Simulation summary

TaV5N6 (P-62m) by r2SCAN meta-GGA -> density ρ 8.081 g cm⁻³, ⟨dNN⟩ 2.056 Å, unit-cell parameter a 4.848 Å, cell length c 5.247 Å, average distance from V to its 6 nearest neighbors 2.074 Å
TaWN2 (P-6m2), (11-20) surface, 5.8 Å slab by r2SCAN+SOC -> density of states within about 0.2 eV of the Fermi energy 0.537 states/eV per atom
sillimanite (Al2SiO5) (Pnma), point defect P_O (next to 1 Si), 1 out of 20 by mBJ -> total spin magnetic moment of the cell 1 μB, maximum atom-resolved spin moment 0.452 μB
SnMoS2Se2 (Cm) by DFT-LDA (remark: doubtful: it includes the strain energy of another functional's geometry) -> E_f -0.4 eV per atom
Pb2SSe (R-3m), (11-20) surface, 8.5 Å film by DFT (PBEsol) -> ⟨dNN⟩ 2.756 Å, geometric slab thickness excluding atomic radii 6.311 Å, separation of the closest pair of atoms 2.722 Å
Cd2PI (R3m), (11-20) surface, 4.3 Å slab by r2SCAN meta-GGA -> electron affinity 3.2 eV
Ti2SiGe (P2/m), neutral Ge-on-Ti antisite, under +1.5% of biaxial strain in the (001) plane (on the ordered crystal's own axes), 24-atom cell by DFT-LDA -> density of states within about 0.4 eV of the Fermi energy 0.612 states/eV per atom
WSTe (P63mc), sheet, 2 layers by DFT (PBE) (remark: doubtful: the gap is so narrow that the bands may be crossed or inverted) -> calculated direct gap Eg,dir 0.543 eV